{"formula": "(110) Al1 Fe2 Si1 surface", "sg": "P4/mmm", "case": "d_slab = 3.9 Å", "xc": "r2SCAN+SOC", "average DOS within approximately ±0.2 eV of the Fermi level [states/eV per atom]": 0.597, "maximum local spin moment [Bohr magnetons]": 2.524, "maximum on-site orbital magnetic moment (absolute value) [Bohr magnetons]": 0.054}
{"formula": "In1 Pd2 Zr1", "case": "film with its surfaces parallel to the (110) planes, around 9 Å in thickness", "xc": "GGA-PBEsol", "average DOS within approximately ±0.2 eV of the Fermi level [states/eV per atom]": 0.703}